We ran r2SCAN meta-GGA on substitutional Si on the O site in t-zirconium dioxide (remark: this charge state isn't settled) and found that its distance from the Si atom to its nearest neighbour, Zr (charge -3) is 2.43 Å, its displacement of the Si atom from the lattice site (charge -3) is 0.57 Å, its distance from the Si atom to its nearest neighbour, Zr (charge -4) is 2.42 Å and its displacement of the Si atom from the lattice site (charge -4) is 0.67 Å.